Compound	Space group	Case	Functional	Remark	Result
ordered Hf0.5Zr0.5O2	Pc	N(O) center, polar orthorhombic phase, Hf and Zr in alternate (001) planes, charge -1, at a 4-fold site of O, C1 symmetry, atom: the defect's N, with 2 Hf, 2 Zr and 3 O as neighbours	r²SCAN	-	single-atom spring constant k_max along the stiffest direction with all other atoms clamped 23.9 eV/Å²; middle eigenvalue of the on-site force-constant matrix with all other atoms held fixed 18.3 eV/Å²; self-force constant along the softest principal axis with the rest of the lattice frozen 15.1 eV/Å²
(2×2)-O_fcc/Ir(111) at θ_O = 0.25	-	O atom (bonded to C, and to Ir of the surface) of intact adsorbed HCOOH, θ = 0.98 nm⁻²	PBEsol ΔSCF on r²SCAN+rVV10 geometries	-	O 1s BE (vs. E_F, one-point calibration to experiment) 532.20 eV
zinc-blende SiGe	F-43m	B on Si's site next to a vacancy of Ge, an ordered alloy, net spin 1 μB at charge 0 and 0 μB at charge -1	r²SCAN + one-dimensional multiphonon theory with HSE06 coupling	the same atoms are lower as another defect; the spin is unsure; from an extrapolated curve; other routes probably dominate; near or past the s-wave limit, so it only shows fast capture; such values missed their lab check badly, and real capture can be far faster	direct MPE hole capture cross section at 300 K (initial charge -1) 1.1e-13 cm²
gas-phase dissociative electron attachment e⁻ + OMCTS → C8H23O4Si4⁻ (SMILES [CH2][Si]1(C)O[Si](C)(C)O[Si](C)(C)O[Si](C)(C)O1) + H	-	parent molecule: octamethylcyclotetrasiloxane	PBE0-D3(BJ)//ωB97X-D3(BJ)	not checked against measurements	0 K thermochemical threshold energy 2.93 eV
gaseous SnMe	-	name: methyltin	ωB97M-V//ωB97X-D3(BJ)	-	E(cation, optimized) − E(cation, neutral geometry) -0.03 eV; energy change on structural relaxation of the anion after vertical electron attachment -0.04 eV
In at the Cu(111)/β-Si3N4(0001) coincidence interface	-	one solute per 0.50 nm² of interface, lattice-matched at 9:1 surface cells with a 0° twist, mismatch strain of -0.3% and -0.3% taken up by Si3N4	RPBE	not checked against measurements; an idealized interface, with no sites tried inside the Si3N4	segregation energy at the preferred site with respect to the substitutional position in bulk Cu (negative = exothermic) -0.42 eV
2H-aluminum nitride	-	Ca(Al) center, ground-state structure at each charge state q	r²SCAN	not checked against measurements	minimum eigenvalue of the elastic dipole tensor P(q = +1), electron chemical potential at the VBM (positive for a defect that expands the host) 14.0 eV; intermediate principal value of the elastic dipole tensor (positive = expansive) for charge state +1, Fermi level at the VBM 14.1 eV; largest elastic dipole eigenvalue at charge +1, Fermi energy at the valence-band maximum (positive if the lattice expands) 19.7 eV
elementary step Si2H6* → SiH3SiH2* + H* on Cl-covered Rh(111) with 4.0 preadsorbed Cl atoms per nm²	-	cell cross-section 1.01 nm^2	r²SCAN+rVV10//rev-vdW-DF2	the same calculation in rev-vdW-DF2 missed its lab check on clean surfaces' barriers; it may split as it lands; the saddle is mainly another motion than the bond's breaking; the slab's lower magnetic state isn't used; the top lies below the separated reactants or products	transition-state energy relative to the adsorbed reactant -0.02 eV
Al	Fm-3m	Sn on Al's site	PBEsol + defect scattering theory	-	residual resistivity increase per at.% of defects, dilute limit 0.409 μΩ cm per at.%
the reaction cyclo[CCHCH(O)CHCHCH]* + O* → cyclo[CCCH(O)CHCHCH]* + OH* on Mo(110)	-	-	r²SCAN+rVV10//rev-vdW-DF2	the same calculation in rev-vdW-DF2 missed its lab check	E_TS − E_IS, with the reactants adsorbed separately as the initial state 1.99 eV
amorphous oxide with a metal composition of In:Ga:Zn = 5:1:3	-	Zn atom (neighbours O at 1.94, 2.02 and 2.03 Å; H at 1.65 Å; nearest metal Zn at 2.87 Å; 1.65 Å from the defect) at interstitial H (charge -1; as H on metal; nearest metals Zn at 1.7 Å, In at 1.8 Å, Zn at 2.6 Å, Zn at 3.1 Å and Ga at 3.2 Å)	r²SCAN	not checked against measurements; a learned potential made the glass; usually not the lowest form at this charge; without the cell's charged background, about 0.2 eV higher per unit of positive charge; with the core hole its sign may differ	ΔE_B(Zn 1s, initial state) with respect to the pristine-film Zn average 0.40 eV; initial-state Zn 1s core-level binding energy shift relative to the same atom in the defect-free structure 0.20 eV
Nb on Zr's site in free-standing monolayer 1T-ZrS2	-	-	rev-vdW-DF2	-	equilibrium charge state at midgap 1 e
one Ga atom on a substrate-free 1T-HfS2 single layer with an isolated S vacancy in the upper atomic plane of S	-	adsorbed from above	r²SCAN+rVV10	the spin state depends on the k-mesh	Hirshfeld magnetic moment of Ga 0.01 Bohr magnetons; total magnetization 1 Bohr magnetons
a Si dangling bond (backed by three O) near the interface of SiO2 on the polar faces of 4H-SiC	-	4.6 Å into the amorphous SiO2 from interface 1, the Si face, (0001), of 4H-SiC against SiO2, total charge 0, reaction: Si-H + HCl → Si-Cl + H2	r²SCAN + transition-state theory with a kT/h prefactor	one path at one site in one model; not checked against measurements	log10(k_forward [s⁻¹]), ZPE included, at 125 °C -5.5; log10(k_forward [s⁻¹]), ZPE included, at 400 °C 2.3
an isolated pair of neutral Tc and Pt atoms	-	lowest electronic state found, relative to the separate atoms	scalar-relativistic PBE0	not checked against measurements; lacks spin-orbit coupling, which matters here	energy relative to the separated atoms at R = 1.1 Å 149.7 eV; energy relative to the separated atoms at R = 1.2 Å 90.92 eV; energy relative to the separated atoms at R = 1.3 Å 54.67 eV; energy relative to the separated atoms at R = 1.4 Å 32.35 eV; energy relative to the separated atoms at R = 1.5 Å 18.66 eV; energy relative to the separated atoms at R = 1.6 Å 10.33 eV
indium gallium oxide (amorphous, 1 In per 1 Ga)	-	Ga atom (neighbours O at 1.82, 1.85, 1.86 and 1.90 Å; nearest metal In at 3.00 Å), no defects, quench #4	r²SCAN ΔSCF	not checked against measurements; a learned potential made the glass	E_B(Ga 2p) − ⟨E_B(Ga 2p, defect-free film)⟩ 0.30 eV